First-principles data

Calculations on Ir6SiGe in I-42m (uniaxial [001] strain of +1.5%) with r²SCAN+SOC yield a calculated VBM–CBM gap of 0.0 eV. Calculations on ZrSnSSe3 in P3m1 (at 0.5 GPa) with mTASK yield a calculated VBM–CBM gap of 1.4 eV.